At the PET-MAD-S 1.6+D3(BJ) (machine-learned potential) level, a nanosheet of orthorhombic WMoSe3Te (Pmc2_1, no. 26) (2 layers) shows a cleavage energy Ecl of 0.4 J m⁻².
According to PET-OMat-S+D3(BJ) (machine-learned potential), a nanosheet of trigonal In2SeS (P3m1, no. 156) (1 layer) has a cleavage energy Ecl of 0.3 J m⁻².